Calculated properties

With ωB97X-D3(BJ), we obtain for gaseous SeCl(NHtBu)⁻ (doublet, in loosely held pieces, anion of: (tert-butylamido)chloroselenium) a Se-Cl distance of 4.490 Å and a Se-N distance of 1.769 Å.